Calculated properties

crystal; symmetry; functional; remark; optical absorption edge at 1 μm⁻¹ (direct transitions only) [eV]; calculated absorption onset energy minus bandgap [eV]; optical absorption edge at 10 μm⁻¹ (direct transitions only) [eV]; direct absorption coefficient at 589 nm [per μm]; η_max of an ideal 0.5 μm thick solar cell (direct transitions only) [%]
Ca3FeRhO6; R-3c; r2SCAN+U shifted to the HSE06 gap; -; 3.00; 0.16; 3.19; 0.00; 4.5
SrGaUO5; C2/c; r2SCAN+U shifted to the HSE06 gap; -; 5.45; 1.51; 5.66; 0.00; 0.0
Rb3NdY2S6; C2/m; r2SCAN+rVV10 shifted to the HSE06 gap; 4f levels left out; 3.79; 0.58; 3.87; 0.00; 0.3
Rb4LiI5; R-3m; r2SCAN+rVV10 shifted to the HSE06 gap; -; 4.79; 0.08; 5.62; 0.00; 0.0
β-LiAlH4; -; r2SCAN+rVV10 shifted to the HSE06 gap; -; 5.48; 0.45; 5.77; 0.00; 0.0
Bi3ScTi3O12; Pc; r2SCAN shifted to the HSE06 gap+SOC; -; 4.02; 0.26; 4.36; 0.00; 0.1
Fr3Mg2H7; I4/mmm; r2SCAN shifted to the HSE06 gap; -; 4.20; 0.58; 4.48; 0.00; 0.0
Sr3Fe2MoO9; P-3m1; r2SCAN+U shifted to the HSE06 gap; -; 3.19; 0.23; 3.56; 0.00; 2.9
Sr2ScO3I; P4/nmm; r2SCAN shifted to the HSE06 gap+SOC; -; 5.23; 0.57; 5.84; 0.00; 0.0
Mg2FeTa2O8; C2/c; r2SCAN+U shifted to the HSE06 gap; -; 3.55; 0.37; 4.87; 0.00; 1.3
Bi4Ti3O12; Aea2; r2SCAN shifted to the HSE06 gap; -; 4.48; 0.47; 4.65; 0.00; 0.0
RbPbPS4; Pnma; r2SCAN+rVV10 shifted to the HSE06 gap; -; 3.43; 0.19; 3.85; 0.00; 1.5